Calculated properties

Formula & Symmetry & Functional & Result \\
\hline
tetragonal KMnAs & P4/nmm & r2SCAN+rVV10 & average Bader volume per K atom 22.3 Å³; average Bader volume per Mn atom 14.7 Å³; average Bader volume per As atom 35.6 Å³ \\
hexagonal Ce$_3$TaO$_6$Br$_3$ & P6$_3$/m & r2SCAN+U & average Bader volume per Ce atom 17.1 Å³; average Bader volume per Ta atom 9.3 Å³; average Bader volume per O atom 12.1 Å³; average Bader volume per Br atom 28.2 Å³ \\
orthorhombic LiMnCrO$_4$ & Imma & r2SCAN+U & average Bader volume per Li atom 3.1 Å³; average Bader volume per Mn atom 6.7 Å³; average Bader volume per Cr atom 7.7 Å³; average Bader volume per O atom 12.8 Å³ \\
Y2Ni3AuSi4 & P-4m2 & r²SCAN & average Bader volume per Y atom 14.4 Å³; average Bader volume per Ni atom 14.8 Å³; average Bader volume per Au atom 21.9 Å³; average Bader volume per Si atom 14.9 Å³ \\